| Formula | Space group | System | Method | Remark | Work function [eV] |
|---|---|---|---|---|---|
| RuCo2PtAl4 | - | (11-20) film, about 8 Å thick ({110} on the underlying cubic axes), with Si for the outermost Al | GAM | doubtful | 4.88 |
| magnesium gallium nitride (Mg₄Ga₂N) | I4₁/amd, no. 141 | (110) surface plane, 4.5 Å thick | DFT (LDA) | - | 3.91 |
| intermetallic Ta₈W(100) slab | I4/mmm, no. 139 | 19.6 Å thick | hybrid DFT (HSE06) | - | 3.76 |
| intermetallic Pt₈PdAl₂(001) slab | C2/m, no. 12 | 5.9 Å thick | r2SCAN+SOC | - | 4.99 |
| intermetallic Co₅Pd(110) slab | P4/mmm, no. 123 | 7.2 Å thick | DFT (r2SCAN) | - | 4.52 |
| Ta5Sb4 | I4/m | (001) surface, 3.5 Å film | DFT (r2SCAN) | - | 4.25 |
| iridium oxide (IrO₃) | R3̄c, no. 167 | (112̄0) surface plane, 12.0 Å thick | MS-PBEl | - | 6.55 |
| intermetallic Ti₄MoBi(100) slab | C2/m, no. 12 | 14.3 Å thick | hybrid DFT (HSE06) | - | 3.41 |
| TaWCo4 | P63mc | (10-10) surface, 12.1 Å film | hybrid DFT (HSE06) | - | 4.33 |
| Ti6CoCu5 | C2/m | (001) surface, 12.6 Å film | DFT-PBEsol | - | 4.04 |
| ScZrTe | P4/nmm | (001) surface, 7.9 Å film | HISS | - | 2.68 |
| DyCd2 | P6/mmm | (11-20) surface, 4.9 Å film | DFT-PBEsol | - | 3.65 |
| chromium nitride (Cr₈N) | P4₂/mnm, no. 136 | (100) surface plane, 16.5 Å thick | DFT-PBEsol | - | 4.96 |
| ordered Hf₀.₆Zr₀.₄C(110) slab | I4/mmm, no. 139 | 6.9 Å thick | r2SCAN+SOC | - | 3.76 |
| Ti3Co2Au3 | P-62m | (10-10) surface, 17.6 Å film | DFT (LDA) | - | 4.33 |
| intermetallic MnFeCoNi(112̄0) slab | P3m1, no. 156 | 4.9 Å thick | DFT-PBEsol | doubtful: the cells may differ in a second way, such as a distortion that only some of them made, so their differences needn't come from the stated change | 4.18 |
| Hf2NiP | P21/m | (010) surface, 7.1 Å film | DFT (r2SCAN) | - | 3.76 |
| TiTa | Cmmm | (010) surface, 8.0 Å film | HISS | - | 3.18 |
| intermetallic Sr₂AgGa(110) slab | P4/mmm, no. 123 | 5.4 Å thick | AM05 | - | 1.46 |
| Sc2Cu2Zn3 | C2/m | (100) surface, 12.5 Å film | DFT-PBEsol | - | 3.54 |
| intermetallic Y₃PdIn₂Al₃(101̄0) slab | P6̄2m, no. 189 | 18.5 Å thick | DFT (LDA) | - | 3.27 |
| intermetallic Ti₃VCo₄(110) slab | P4/mmm, no. 123 | 4.1 Å thick | DFT-PBEsol | - | 4.22 |
| hafnium zirconium niobium silicide (HfZrNb₂Si₂) | I4mm, no. 107 | (100) surface plane, 3.8 Å thick | vdW-DF3-opt1 | - | 4.01 |
| intermetallic Pt₂Cu | - | (0001) thin film, ≈13-Å-thick layer | MS0 | - | 5.77 |
| intermetallic Ta₄Rh(110) slab | I4/m, no. 87 | 5.0 Å thick | MS1 | - | 3.99 |
| intermetallic AuBi | - | (101̄0) thin film, t ≈ 12 Å, outermost Bi atoms replaced with Sb | DFT-PBEsol | - | 4.49 |
| intermetallic SrPt₂GaAl(100) slab | I4̄m2, no. 119 | 4.2 Å thick | WC | - | 3.05 |
| intermetallic Au₄CuGa(010) slab | Cmmm, no. 65 | 21.7 Å thick | vdW-DF-C09 | - | 4.86 |
| AlNbCN | P3m1 | (11-20) surface, 4.8 Å film | r2SCAN+SOC | - | 3.45 |
| WC-type HfS(112̄0) slab | - | 6.7 Å thick | r2SCAN+SOC | - | 3.52 |
| ordered Ba₀.₅Sr₀.₂₅Ca₀.₂₅(112̄0) slab | R3m, no. 160 | 6.2 Å thick | DFT (r2SCAN) | - | 2.47 |
| CoNiSi2 | Pmc21 | (010) surface, 17.3 Å film | DFT (r2SCAN) | - | 4.15 |